Calculated properties

Compound	Space group	Functional	Remark	Maximum zone-center phonon frequency (no LO-TO splitting) [cm^-1]
HgHfF₆	R-3, No. 148	SevenNet-0+D3(BJ) (machine-learned potential)	doubtful: it relaxed to a cell whose proportions differ from the given one's by over 8%; without LO-TO splitting	618